At the harmonic transition-state theory on RPBE//rev-vdW-DF2 level, the reaction Ru(acac)2(CO)2* → Ru(CH3C(O)CHC(CH2)O)(acac)(CO)2* + H* on Ru(10-15) (acac: acetylacetonate) (remark: the reactant is unbound in this method, so this means little) shows a log10 of the forward rate constant in s⁻¹ at 200 °C of 7.9, a log10 of the forward rate constant in s⁻¹ at 300 °C of 8.7 and a log10 of the forward rate constant in s⁻¹ at 400 °C of 9.2.